DFT results

When InAlNbSe5 (space group C2, no. 5) is calculated with r2SCAN+rVV10, the volume is 25.9 Å³/atom.